Simulation summary

compound, space group, system, functional, remark, result
α-quartz SiO2, P3221, "Hf on Si's site next to Hf on Si's site, charge -1, spin 1/2, about C1 symmetry, nucleus: O with 2 Si at 1.61 to 1.62 Å, 3.57 Å from the atom with the most spin", r²SCAN on HSE06 geometries, in a test radical the isotropic part was over 25% off the all-electron value, isotropic hyperfine parameter a for ¹⁷O -18.7 MHz; ¹⁷O anisotropic HFCC A_aniso (A∥ = A_iso + 2A_aniso) -1.36 MHz
Zr(CH3O)(MeCp)2(CH3) adsorbed on Si-terminated ZrSi2(021) (axes c < a < b), -, -, rev-vdW-DF2, -, intramolecular C–O bond length of the adsorbed species 1.41 angstrom
V₂N, #162, "Zr in solid solution, chemical-potential range limited by precipitation of the pure elements or by vacancies forming spontaneously, without other compounds as competing phases", PBEsol on r²SCAN geometries, the same calculation in r2SCAN missed its lab check, "equilibrium activation energy for diffusion by the V vacancy mechanism, relative to its most stable site (V-rich limit) 5.39 eV; equilibrium activation energy for diffusion by the V vacancy mechanism, relative to its most stable site (N-rich limit) 3.71 eV"
glassy Zn₂SiO₄, -, "reaction Si-O + NH3 → Si-NH2 + H-O of one molecule with one Si-O bond, activated complex, typical bond of 1.63 Å, Si bonded to 4 O, leaving O to 1 Si and 2 Zn at 124° and 129° to it", r²SCAN+rVV10, a learned potential made the glass; other bonds change too; the attacked bond doesn't fully break, net Bader charge of the silicon atom under attack 3.19 e; q_Bader(leaving O) -1.44 e; partial charge (Bader) on the molecule's N -1.44 e; net atomic charge of the transferred H from Bader analysis 0.65 e
reaction SiH₂I₂* → SiH₂I* + I* on Si-terminated Mo₃Si(110) precovered with 3.0 CO per nm², -, 1.35 nm² surface supercell, harmonic transition-state theory on r²SCAN+rVV10//rev-vdW-DF2, the same calculation in rev-vdW-DF2 missed its lab check on clean surfaces' barriers, decadic logarithm of the reactive sticking coefficient at 300 °C in the absence of blocking by the layer 0.0
TiAl3, I4/mmm, "I trapped at a vacancy of Al, the lowest of the inequivalent Al sites, I next to 4 Ti and 8 Al", DFT (r2SCAN), "rough, from a coarse k-mesh", trace of the relaxation volume tensor 8.2 Å³
Ge, -, "substitutional B dopant next to F in an interstitial position, at the measured lattice, charge 0, Cs symmetry, local vibrational mode: the 4th highest of 4", DFT (r2SCAN), -, harmonic vibrational wavenumber 416 1/cm; harmonic local-mode frequency with boron-10 substituted for the defect's boron-11 atom 421 1/cm
amorphous In-Ga-Zn-O (In:Ga:Zn = 2:3:1), -, "O atom (neighbours Zn at 1.98 Å (which has 5 O), In at 2.14 Å (6 O), In at 2.22 Å (4 O), In at 2.35 Å (6 O); 3.53 Å from the defect) at an O vacancy (charge 0; the missing O was bonded to 1 In, 1 Ga and 1 Zn; nearest metals In at 1.8 Å, Ga at 2.0 Å, Zn at 2.2 Å, In at 3.3 Å and In at 3.5 Å), 1 eV broadening, energies calibrated against the measured ZnO peak", LAK with a full core hole on r²SCAN geometries, such values missed their lab check; a learned potential made the glass; includes a lasting rearrangement of the glass, O K-edge XANES onset energy at σ = 0.25 Mb 531.56 eV; absorption-weighted mean photon energy ⟨E⟩ at the O K edge from 528 to 548 eV 538.27 eV; oxygen K-edge absorption peak energy (1st of 2 peaks) 534.2 eV; O K-edge XAS peak position (peak 2 of 2) 538.7 eV
c-BN, -, "interstitial Ge (Geᵢ) diffusion, path: the lowest for long-range travel, charge +2", DFT (PBEsol), a rival form or path lies close; not checked against measurements, "pressure derivative of the migration barrier, dE_m/dP 0.2 Å³; biaxial strain sensitivity of the activation energy for migration, (001) plane, tension positive, signed minimum over orientations -52 meV/%; maximum ∂Em/∂ε_biax over orientations, (001) plane, tensile strain positive 28 meV/%; minimum strain derivative of the migration barrier over orientations, uniaxial stress along [110] (tensile strain positive) -327 meV/%; (∂Em/∂ε)_max over orientations, uniaxial stress along [110], tension positive 274 meV/%"
CdTe, -, "Sn replacing Cd, lowest-energy configuration for each charge state", hybrid DFT (HSE06), not checked against measurements, "change in defect formation energy at -1.5% volumetric strain under hydrostatic deformation, charge state +2, Fermi level at the VBM 66 meV; change in defect formation energy at +1.5% volumetric strain under hydrostatic deformation, charge state +2, Fermi level at the VBM -65 meV; ΔE_form (-2% biaxial strain, (001) plane, q = +2, EF at VBM) 170 meV; ΔE_form (+2% biaxial strain, (001) plane, q = +2, EF at VBM) 119 meV; formation energy relative to the unstrained crystal at -1% strain under [110] uniaxial stress, charge +2, Fermi energy at the valence band edge 94 meV; formation energy relative to the unstrained crystal at +1% strain under [110] uniaxial stress, charge +2, Fermi energy at the valence band edge 32 meV"
the gas-phase dissociative electron attachment e⁻ + PH(NEt2)2 → PH(NEt2)⁻ + NEt2, -, -, ωB97M-V//ωB97X-D3(BJ), not checked against measurements, 0 K thermochemical threshold energy 2.07 eV
"SiH₃(NiPr₂) on Si₀.₅Ge₀.₅(100) where every dimer has OH on its Si atom and H on its Ge atom, these alternating sides along the row", -, molecularly adsorbed at 0.82 per nm², r²SCAN+rVV10, one random arrangement of the alloy, "shortest O-H···N hydrogen bond length, from surface H to acceptor N 1.69 angstrom; largest Δd(Si-N) on adsorption 0.046 angstrom; largest Δd(C-N) on adsorption 0.024 angstrom; largest Δd(Si-H) on adsorption -0.012 angstrom"
a bilayer of MoSiGeN4 (N-Si-N-Mo-N-Ge-N from the bottom) in AbBcBbA AbBcBbA stacking, -, "sites lettered from the bottom, anions in capitals", DFT (LDA), not checked against measurements, total energy relative to AbBcBbA BcCaCcB stacking 43.79 meV per unit cell; interlayer distance between facing atomic planes 3.578 angstrom; dipole potential step (upper vacuum relative to lower vacuum) -1029.6 mV
metathesis reaction PtF₆ + SiH₂Cl₂ → PtClF₅ + SiH₂ClF in the gas phase, -, -, ωB97M-V//ωB97X-D3(BJ), -, Eckart transmission coefficient for the highest-energy transition state at 100 °C 1; Eckart transmission coefficient for the highest-energy transition state at 200 °C 1; Eckart transmission coefficient for the highest-energy transition state at 300 °C 1; Eckart transmission coefficient for the highest-energy transition state at 400 °C 1
"free-standing ZrO₂ slab (parent phase: polar orthorhombic Pca21, orientation: (001), cation layers: 6)", -, "bulk polarization along c, 1×2 supercell (53 Å²) containing 2 Sc in place of Zr in the central layers and 1 O vacancy, with 2 OH⁻ bound to the positive termination and as many H⁺ to the negative", LDA on r²SCAN+rVV10 geometries, not checked against measurements; the doped film is only metastable; includes a lasting rearrangement of the host; includes a rearrangement of a face, "scandium dissolution energy (bixbyite Sc₂O₃ in, monoclinic ZrO₂ out) 0.222 eV per Sc"
"chlorinated α-Al2O3(0001), with 5.1 terminal Cl and 5.1 bridging OH per nm²", -, "surface Cl atom (bonded to Al, and to Hf of the adsorbate; accepting an H bond from O; 0.2 Å below the adsorbate-free surface's top heavy atom) beside the adsorbed product of the step O-H* + Hf(NEtMe)4 → O-Hf(NEtMe)3* + HNEtMe, coverage 0.73 per nm²", r²SCAN on r²SCAN+rVV10 geometries, the product may have lower forms, "ground-state partial charge on Cl from Bader analysis -0.71 e; Bader atomic charge q(Cl) in the core-hole final state, hole charge counted -0.02 e"
amorphous In-Zn-O with In:Zn = 1:1, -, "O atom (bonded to 2 In and 2 Zn; 3.87 Å from the defect) at an O vacancy with one H 3.4 Å away (charge -1; as H on metal; the missing O was bonded to 3 In and 1 Zn; the metals nearest to the vacant site are Zn at 1.6 Å, In at 1.9 Å, In at 1.9 Å, In at 2.8 Å and In at 3.4 Å)", DFT (r2SCAN), "such values missed their lab check; a learned potential made the glass; it may ionize in a larger cell; metals trap two of the electrons, and in HSE06 such forms are almost never as stable as charge +1", C_Q (e²qQ/h) of ¹⁷O 3.92 MHz; asymmetry ηQ of the quadrupole coupling tensor 0.25
the reaction Ru(Me-amd)2(CO)2* → Ru(CH3NC(CH3)NCH2)(Me-amd)(CO)2* + H* on Ru(0001) precovered with 5.0 H per nm², -, "1.59 nm² cell, Me-amd: N,N'-dimethylacetamidinate", optB88-vdW//rev-vdW-DF2, the same calculation in rev-vdW-DF2 missed its lab check on clean surfaces' barriers; the search may have missed a lower arrangement of the layer, "forward barrier Ea,fwd, referenced to the adsorbed reactant 0.52 eV; TS energy vs. gas-phase reactant -3.91 eV"
3C-SiC, -, "Te replacing Si next to a Si monovacancy, at the energy minimum of the migration path", DFT (r2SCAN), a rival form or path lies close; not checked against measurements, "relaxation volume of the defect with charge +1, electron chemical potential at the VBM -1.3 Å³; Ω_rel for q = +1 with EF at the conduction-band minimum -1.7 Å³"
O₂ on Rh(111) with 1.9 preadsorbed MeCp ligands per nm², -, 1.57 nm² surface supercell, r²SCAN+rVV10//rev-vdW-DF2, the same calculation in rev-vdW-DF2 missed its lab check on clean surfaces; the slab's lower magnetic state isn't used, binding energy to the surface (negative if bound) -1.91 eV
reaction SiH2I2* → SiHI2* + H* on Si-terminated CoSi2(111) precovered with 2.7 Me-amd per nm², -, "1.49 nm² cell, Me-amd: N,N'-dimethylacetamidinate", RPBE//rev-vdW-DF2, "the layer rearranges into a lower form than its reference; the layer rearranges into a higher form than its reference, and a lower one may exist; the layer has a lower arrangement that the search missed; the barrier may be too low, as DFT didn't follow the whole path", reverse reaction barrier with respect to separately adsorbed products 1.09 eV
C adatom on bare InAs(110), -, -, r²SCAN+rVV10, a lower site may have been missed, "shortest interatomic distance to As at the top of the lowest hopping barrier 1.90 angstrom; saddle-point height over the outermost atom of the clean surface, lowest-energy hopping path -0.63 angstrom; q_Bader at the saddle point of the easiest hop -0.81 e; absolute value of the Hirshfeld-projected spin moment on the adatom, easiest-hop TS 0.06 Bohr magnetons"
GaN, -, "Ca replacing Ga next to Mn replacing Ga, net spin moment: 2 μB for charge +1, 3 μB for charge 0", HISS, "from an extrapolated curve; such barriers missed their lab check, and real ones can be far lower", "classical electron-capture energy barrier from the crossing of the configuration-coordinate curves, initial charge +1 1.75 eV"
Ir, Fm-3m, "cleavage through a sheet of Cd on Ir sites in the (111) plane, 3.91 Cd per nm² or 1 per 4 primitive cells of the plane, neutral cell, cut between atomic planes 2.22 Å apart, with Cd in the crystal before cleaving", DFT (r2SCAN), -, partial charge on cadmium from Bader analysis 0.68 e; minimum Cd-Ir distance 2.718 angstrom; out-of-plane expansion at the sheet 0.10 angstrom
Ti(CH₃CH(CH₂)O) adspecies on (0001)-oriented Ti₅Si₃ ending in a mixed Si/Ti layer, -, -, rev-vdW-DF2, -, "nearest-neighbour distance from adsorbate Ti to surface Ti 2.53 angstrom; shortest Ti–Si bond length between adsorbate and surface 2.59 angstrom; shortest C–Ti bond length between adsorbate and surface 2.38 angstrom; shortest H–Ti bond length between adsorbate and surface 2.06 angstrom; shortest O–Ti bond length between adsorbate and surface 2.03 angstrom; r_max(C–C), adsorbate-internal bonds 1.57 angstrom"
amorphous In-Ga-Zn oxide (In:Ga:Zn = 3:1:2), -, "Zn atom (bonded to 5 O; 3.90 Å from the defect) at an O vacancy with one H 3.3 Å away (charge -1; as H on metal; the missing O was bonded to 3 In and 1 Zn; the metals nearest to the vacant site are In at 1.7 Å, In at 2.1 Å, In at 2.5 Å, In at 2.7 Å and Zn at 3.7 Å)", LAK on r²SCAN geometries, "such values missed their lab check; a learned potential made the glass; it may ionize in a larger cell; metals trap two of the electrons, and in HSE06 such forms are almost never as stable as charge +1", ⁶⁷Zn quadrupole coupling constant (C_Q) -23.5 MHz
amorphous Si2N2O, -, "reaction Si-O + CH3OH → Si-OCH3 + H-O of one molecule with one Si-O bond, at one 1.63 Å bond picked for a low transition state and for a low product, with the attacked Si bonded to 3 O and 1 N, and the leaving O to 2 Si at an angle of 120° to the bond, with the molecule beside it, before it reacts", r²SCAN+rVV10, a learned potential made the glass, r(Si_attacked–O_leaving) 1.68 angstrom; Si(attacked)–O(molecule) distance 1.81 angstrom; distance between the O of the molecule and the transferred H 0.98 angstrom; d(O_leaving–H_transferred) 3.30 angstrom
TiSi, #62, Mo replacing Si, RPBE on r²SCAN geometries, not checked against measurements, "defect formation energy of dissolved Mo, chemical potentials fixed by bulk Mo and bulk Si 2.72 eV"
Si-Cl bond cleavage in Si(SiH₃)₃-Cl (cluster model of halogen-etched Si) by aqueous HF₂⁻, -, "explicit solvation by 4 further H2O, 1 mol dm⁻³ etchant, by an associative mechanism", ωB97M-V/C-PCM//B3LYP-D4, "this method missed its lab check; the change with temperature is unreliable; rough, as its top isn't a saddle", log10(k_Eyring/s⁻¹) per bond at 80 °C with 1 mol/L etchant 8.5
amorphous Ga-Zn oxide (Ga:Zn = 2:1), -, "O atom (bonded to 3 Ga; 3.04 Å from the defect) at an O vacancy (charge +2; the missing O was bonded to 3 Ga; nearest metals Ga at 2.5 Å, Ga at 3.3 Å, Zn at 3.3 Å, Zn at 3.4 Å and Ga at 3.5 Å)", HSE06 on r²SCAN geometries, such values missed their lab check; a learned potential made the glass; includes a lasting rearrangement of the glass, C_Q (e²qQ/h) of ¹⁷O 5.22 MHz
stibnite Sb₂S₃, -, "Bi replacing S, 4c Wyckoff site, 3 Sb neighbors, mean distance 2.75 Å", hybrid DFT (HSE06), -, "shortest Bi–S separation, defect charge +1 2.57 angstrom; distance of the Bi atom from the lattice site, charge +1 0.72 angstrom; shortest Bi–Sb separation, defect charge -1 2.89 angstrom; distance of the Bi atom from the lattice site, charge -1 0.27 angstrom"
Ir₁ on H-passivated diamond(111) (one H per top C atom), -, -, transition-state theory on rev-vdW-DF2, "the same calculation in r2SCAN+rVV10 missed its lab check on barriers; it has partly or wholly broken a bond of the surface; the prefactor is assumed, and may be tenfold off", single-path hopping rate in the most favorable direction at 25 °C 4.6e-07 s⁻¹; single-path hopping rate in the most favorable direction at 100 °C 0.0040 s⁻¹; single-path hopping rate in the most favorable direction at 250 °C 140 s⁻¹; single-path hopping rate in the most favorable direction at 400 °C 47000 s⁻¹